Simulation summary

- substitutional Ti on the Ni sublattice at the NiAl(110)/N-terminated wurtzite AlN(000-1) coincidence interface, most stable site, one solute atom per 0.93 nm², matched at 8:11 surface cells, rotated by 12.4°, AlN strained by 3.7% and -2.7%: r²SCAN (remark: an idealized interface, with no sites tried inside the AlN) shortest Ti-Ni distance from the solute 2.40 Å, shortest Ti-Al distance from the solute 2.65 Å, Bader charge of the Ti solute 1.34 e, Hirshfeld magnetic moment of the Ti solute 0.00 μB, Voronoi volume of the Ti solute 12.2 Å³